Computed values

We ran r2SCAN meta-GGA on NbMn (space group Pm3̄m, cubic) and found that its shear modulus of elasticity is 106 GPa, its tensile modulus is 277 GPa, its ν is 0.30, its D_calc is 8.64 g/cm3, its K is 232 GPa and its A^U is 0.74.
We ran r2SCAN+rVV10 on C₁₆H₆N₄O₄ (space group P2₁, monoclinic) and found that its calculated smallest valence-to-conduction band separation at the same k-point is 1.54 eV.